{"formula": "Sc-substituted polar orthorhombic ZrO2 with Sc on 6.25% of cation sites and 1.56% of the O sites vacant to compensate it", "case": "zero stress, one Zr30Sc2O63 special quasirandom structure (SQS)", "xc": "r2SCAN+rVV10", "mean Born effective charge of Sc [e]": 3.95, "mean Born effective charge of Zr [e]": 5.35, "mean Born effective charge of O [e]": -2.67}
{"formula": "tetragonal (P42/nmc) phase of Hf0.5Zr0.5O2 doped with Sc on 12.5% of cation sites, with 3.12% of the O sites vacant for charge compensation", "case": "coherent with the (111) plane of the polar phase at 0% biaxial strain, in its own most stable orientation, one SQS supercell (Hf14Zr14Sc4O62)", "xc": "r2SCAN+rVV10", "mean Born effective charge of Sc [e]": 3.91, "mean Born effective charge of Hf [e]": 5.26, "mean Born effective charge of Zr [e]": 5.36, "mean Born effective charge of O [e]": -2.65}
{"formula": "tetragonal (P42/nmc) phase of HfO2 doped with Sc on 6.25% of cation sites, with 1.56% of the O sites vacant for charge compensation", "case": "coherent with the (111) plane of the polar phase at -1% biaxial strain, in its own most stable orientation, one SQS supercell (Hf30Sc2O63)", "xc": "r2SCAN+rVV10", "remark": "the tetragonal cell is distorted, and is tetragonal only on average", "mean Born effective charge of Sc [e]": 3.93, "mean Born effective charge of Hf [e]": 5.19, "mean Born effective charge of O [e]": -2.60}
{"formula": "tetragonal (P42/nmc) HfO2 with Sc on 12.5% of the cation sites and compensating vacancies on 3.12% of the O sites", "case": "clamped to the polar phase's (111) plane at -2% biaxial strain, in its own lowest orientation, one quasi-random Hf28Sc4O62 cell", "xc": "r2SCAN+rVV10", "remark": "the tetragonal cell is distorted, and is tetragonal only on average", "mean Born effective charge of Sc [e]": 3.89, "mean Born effective charge of Hf [e]": 5.19, "mean Born effective charge of O [e]": -2.60}
{"formula": "P21/c ZrO2 co-doped with 3.12% Sc on the cation sublattice and 1.56% Cl on the anion sublattice", "case": "zero stress, one Zr31ScO63Cl special quasirandom structure (SQS)", "xc": "r2SCAN+rVV10", "mean Born effective charge of Sc [e]": 3.86, "mean Born effective charge of Zr [e]": 5.30, "mean Born effective charge of O [e]": -2.65, "mean Born effective charge of Cl [e]": -1.17}
{"formula": "monoclinic Hf0.5Zr0.5O2 (P21/c) with Sc on 6.25% of its metal sites, 1.56% of its O sites vacant as charge compensation and an extra 1.56% vacant without it", "case": "zero stress, one Hf15Zr15Sc2O62 special quasirandom structure (SQS)", "xc": "r2SCAN+rVV10", "mean Born effective charge of Sc [e]": 3.94, "mean Born effective charge of Hf [e]": 5.01, "mean Born effective charge of Zr [e]": 5.26, "mean Born effective charge of O [e]": -2.61}
{"formula": "monoclinic (P21/c) HfO2 with Sc on 12.5% of the cation sites and Nb on 12.5% of the cation sites", "case": "stress-free, one quasi-random Hf24Sc4Nb4O64 cell", "xc": "r2SCAN+rVV10", "mean Born effective charge of Sc [e]": 3.96, "mean Born effective charge of Hf [e]": 5.20, "mean Born effective charge of Nb [e]": 6.18, "mean Born effective charge of O [e]": -2.59}
{"formula": "tetragonal (P42/nmc) ZrO2 with Sc on 6.25% of the cation sites and compensating vacancies on 1.56% of the O sites", "case": "clamped to the polar phase's (111) plane at +3% biaxial strain, in its own lowest orientation, one quasi-random Zr30Sc2O63 cell", "xc": "r2SCAN+rVV10", "remark": "the tetragonal cell is distorted, and is tetragonal only on average", "mean Born effective charge of Sc [e]": 3.89, "mean Born effective charge of Zr [e]": 5.32, "mean Born effective charge of O [e]": -2.66}